Computed values

- free-standing (112)-oriented anatase TiO2 film (I41/amd, 3 cation layers thick), uncovered surfaces: PBEsol on r2SCAN+rVV10 geometries (remark: not checked against measurements) E_surf (mean of both faces) 0.8 J m-2, unsigned vacuum potential jump ΔV_vac between opposite faces 0.00 eV
- unsupported (011) nanosheet comprising 8 cationic layers of orthorhombic Pca21-Hf0.5Zr0.5O2, polar axis c, Hf and Zr in alternate planes, in-plane lattice relaxed, with areas as cut, with 1 × (OH⁻ added on the positive face and H⁺ added on the negative face) per 37 Å² cell: LDA on r2SCAN+rVV10 geometries (remark: not checked against measurements) E_surf (mean of both faces, relative to the crystal and free H2O at 0 K) 1.2 J m-2, relative energy ΔE taking the bulk m-phase (P21/c) and isolated H2O at 0 K as zero 388.5 meV per cation, bulk energy of the parent phase with respect to monoclinic P21/c bulk 43.3 meV per cation
- vacuum-separated HfO2 (010) slab containing 4 cation planes and constructed from the antipolar orthorhombic structure (space group Pbca), Miller indices referred to a 10.0 × 5.2 × 5.0 Å cell, clean surface: one-shot HSE06 on r2SCAN+rVV10 orbitals and geometries (remark: not checked against measurements; it may have no barrier to the lower form; only metastable) E_surf (mean of both faces) 1.7 J m-2, energy with respect to the bulk monoclinic (P21/c) phase 732.9 meV per cation
- vacuum-separated ZrO2 (211) slab containing 4 cation planes and constructed from the antipolar orthorhombic structure (space group Pbca), Miller indices referred to a 10.1 × 5.3 × 5.1 Å cell, clean surface: r2SCAN+rVV10 (remark: not checked against measurements) E_surf (mean of both faces) 1.5 J m-2, energy with respect to the bulk monoclinic (P21/c) phase 547.8 meV per cation, bulk energy of the parent phase with respect to monoclinic P21/c bulk 21.0 meV per cation, unsigned vacuum potential jump ΔV_vac between opposite faces 0.00 eV